Simulation summary

r2SCAN meta-GGA predicts that NaMn3O6H2 (space group C2/m) has an energy by which FM order is favored over the best competing order of -62.9 meV per magnetic atom.
r2SCAN+rVV10 gives K2CrS2F4 (space group C2/m) an average volume per atom of 18 Å³ per atom.
RPBE against the same mixture gives LiO3 (space group Imm2) (compare: mixture) a RPBE formation energy with respect to the mixture of competing phases of 137 meV/atom.
r2SCAN+rVV10 gives spinel HgAl2S4 a heat of formation of -1.0 eV/atom.
r2SCAN+U predicts that NiFeVO4 (space group Cm) has a heat of formation of -1.8 eV/atom.
r2SCAN meta-GGA predicts that WOsB4 (space group P-6m2) has a volumetric mass density of 12.50 g/cc, a decomposition energy (negative if stable) of 61 meV/atom, a cohesive energy of 7.11 eV/atom and a density of states at the Fermi level of 0.29 per eV per atom.
r2SCAN meta-GGA gives Ag3Ca2F13 (space group P-1) (spin polarisation off) a volumetric mass density of 3.98 g/cc and a cohesive energy of 3.52 eV/atom.
r2SCAN+rVV10 predicts that RbICl4 (space group I4/mcm) has a volumetric mass density of 3.10 g/cc, a decomposition energy (negative if stable) of 40 meV/atom and a cohesive energy of 2.28 eV/atom.
GGA-PBE predicts that HoCdIO6 (space group P-31c) has a heat of formation of -1.4 eV/atom.
r2SCAN meta-GGA predicts that SrMnPdAs2 (space group P4/mmm) has a net magnetization of 0.0 μB/atom.
HSEsol predicts that Ba2ZrSnO6 (space group Fm-3m) has a heat of formation of -3.0 eV/atom.
HSE06 hybrid DFT predicts that LiPF6 (space group P42/mcm) has a calculated Eg^dir of 9.79 eV.
HSE06 hybrid DFT predicts that Ca3PCl3 perovskite has a calculated bandgap of 2.8 eV.
r2SCAN meta-GGA predicts that NbMnZn (space group P-62m) has an average volume per atom of 15 Å³ per atom.
r2SCAN+rVV10 predicts that LiCaH3 (space group R-3c) has an average volume per atom of 10 Å³ per atom.
r2SCAN meta-GGA predicts that AgBiS2 (space group P3121) has a calculated Eg^dir of 1.47 eV.
r2SCAN meta-GGA gives Cu2MgS2 (space group C2) a net magnetization of 0.0 μB/atom.
GGA-PBE gives Rb2NaYF6 (space group Fm-3m) a net magnetization of 0.0 μB/atom.
QSGW with the vertex gives wurtzite AlP a vertex-corrected QSGW band gap of 3.02 eV and an Eg^dir (QSGW + vertex) of 3.55 eV. In the lab, AlP (F-43m) shows a band gap of 2.43 eV and a smallest direct gap of 3.6 eV (298 K, at zone centre).
r2SCAN+D4 predicts that NbSe2I2 (space group C2/m) has a volumetric mass density of 5.43 g/cc and a decomposition energy (negative if stable) of -25 meV/atom.
r2SCAN meta-GGA gives BaIn2Te4 (space group I422) a volumetric mass density of 5.39 g/cc, a decomposition energy (negative if stable) of 14 meV/atom and a cohesive energy of 3.24 eV/atom.
r2SCAN meta-GGA predicts that Ca2TiReO6 (space group P-1) has a net magnetization of 0.0 μB/atom.
HSE06 hybrid DFT predicts that CrB2O6 (space group I-42m) has a calculated Eg^dir of 2.56 eV.
HSE06 hybrid DFT predicts that RbTlCl3 (space group Fm-3m) has a calculated Eg^dir of 2.09 eV.
r2SCAN+rVV10 predicts that RaBaSiS4 (space group Pnma) has a volumetric mass density of 4.42 g/cc and a cohesive energy of 4.83 eV/atom.
r2SCAN+rVV10 predicts that Nb4SiTe4 (space group I4/mmm) has a volumetric mass density of 5.24 g/cc, a decomposition energy (negative if stable) of 36 meV/atom, a cohesive energy of 5.33 eV/atom and a density of states at the Fermi level of 0.19 per eV per atom.
r2SCAN meta-GGA gives Fe2WN3 (space group P-6m2) a net magnetization of 0.0 μB/atom.
r2SCAN+U gives AgNiF3 (space group Pnma) a volumetric mass density of 6.11 g/cc and a decomposition energy (negative if stable) of -8 meV/atom.
r2SCAN meta-GGA gives CsZrVF7 (space group Cmcm) a maximum local magnetic moment of 2.27 μ_B, a μ0M of 0.00 T and an energy by which FM order is favored over the best competing order of -1 meV per magnetic atom.
r2SCAN meta-GGA gives VMnOsSi (space group F-43m) a volumetric mass density of 11.08 g/cc, a decomposition energy (negative if stable) of -22 meV/atom, a cohesive energy of 5.62 eV/atom and a density of states at the Fermi level of 0.22 per eV per atom.
r2SCAN+rVV10 predicts that CaRu2As2 (space group I4/mmm) has a volumetric mass density of 7.29 g/cc, a decomposition energy (negative if stable) of -73 meV/atom, a cohesive energy of 5.08 eV/atom and a density of states at the Fermi level of 0.27 per eV per atom.
r2SCAN+rVV10 predicts that Tl2CuNbS4 (space group Fddd) has an average volume per atom of 25 Å³ per atom.